Computed values

O vacancy with added NH near the interface of amorphous HfO2 on amorphous InGaZn4O7, 0.6 angstroms inside the InGaZn4O7 (amorphous) from interface 1 by DFT-HSE06 (remark: one site in one model; shallow levels aren't counted; the passivant doesn't stay bonded at the defect; includes a wider rearrangement of the stack; a more oxidized form may be more stable; its depth differs with its charge) -> stable charge with the Fermi level at the VBM of amorphous InGaZn4O7 6 e